DFT results

r2SCAN meta-GGA predicts that La4Bi3Te (I4/mmm) has a modulus of elasticity in shear of 30 GPa and an E-modulus of 76 GPa.

r2SCAN meta-GGA gives ThFe2Si2 (I4/mmm) a modulus of elasticity in shear of 77 GPa and an E-modulus of 192 GPa.

r2SCAN meta-GGA predicts that GdIn (P4/mmm) has a modulus of elasticity in shear of 23 GPa and an E-modulus of 60 GPa.

r2SCAN meta-GGA gives ZnAl2Te4 (I-4) a modulus of elasticity in shear of 22 GPa and an E-modulus of 54 GPa.

r2SCAN+rVV10 predicts that BaCaTe4 (I422) has a modulus of elasticity in shear of 13 GPa and an E-modulus of 36 GPa.

r2SCAN+rVV10 predicts that Ca₃Ni₈In₄ (P6₃mc) has a modulus of elasticity in shear of 39 GPa and an E-modulus of 104 GPa.

r2SCAN+rVV10 gives Au₂Sn₃ (P6₃/mmc) a modulus of elasticity in shear of 17 GPa and an E-modulus of 48 GPa.

r2SCAN meta-GGA predicts that Mo₄Ni₂N (Fd-3m) has a modulus of elasticity in shear of 122 GPa and an E-modulus of 323 GPa.

r2SCAN+rVV10 gives BiSc₆S₄ (Cmcm) a modulus of elasticity in shear of 44 GPa and an E-modulus of 115 GPa.

r2SCAN meta-GGA gives ZrV47N24 (Cm) a modulus of elasticity in shear of 149 GPa and an E-modulus of 379 GPa.

r2SCAN+rVV10 predicts that YAsS (Pnma) has a modulus of elasticity in shear of 62 GPa and an E-modulus of 152 GPa.

r2SCAN+rVV10 predicts that La₃Co₂Sn₇ (Cmmm) has a modulus of elasticity in shear of 42 GPa and an E-modulus of 106 GPa.

r2SCAN meta-GGA gives Ta₂Be₃ (P-3m1) a modulus of elasticity in shear of 123 GPa and an E-modulus of 299 GPa.

r2SCAN meta-GGA gives Ba₂₄Sr₁₁ZrO₃₆ (Pmmm) a modulus of elasticity in shear of 41 GPa and an E-modulus of 106 GPa.

r2SCAN meta-GGA gives Ra₃V₄O₁₃ (C2/c) a modulus of elasticity in shear of 16 GPa and an E-modulus of 43 GPa.

r2SCAN+rVV10 gives Ag₁₆Sn₇MoTe₁₆Se₈ (Pm) a modulus of elasticity in shear of 11 GPa and an E-modulus of 31 GPa.

r2SCAN meta-GGA gives Nb₄InAlC₂ (P-6m2) a modulus of elasticity in shear of 112 GPa and an E-modulus of 276 GPa.

r2SCAN meta-GGA gives Sr₃Co₂O₆ (R-3c) a modulus of elasticity in shear of 55 GPa and an E-modulus of 145 GPa.

r2SCAN+rVV10 predicts that Ba₄Zr₃TiO₁₂ (P4/mmm) has a modulus of elasticity in shear of 106 GPa and an E-modulus of 264 GPa.

r2SCAN meta-GGA gives Sc7Cu2Te2 (Imm2) a modulus of elasticity in shear of 40 GPa and an E-modulus of 101 GPa.

r2SCAN meta-GGA predicts that Gd₂HfN₃ (C2/m) has a modulus of elasticity in shear of 138 GPa and an E-modulus of 334 GPa.

r2SCAN+U gives ScCrO3 (Pnma) a modulus of elasticity in shear of 107 GPa and an E-modulus of 275 GPa.

r2SCAN+rVV10 gives cubic perovskite KBiO₃ (Pm-3m) a modulus of elasticity in shear of 83 GPa and an E-modulus of 200 GPa.

r2SCAN+U predicts that TiV₃O₉ (C2/m) has a modulus of elasticity in shear of 54 GPa and an E-modulus of 142 GPa.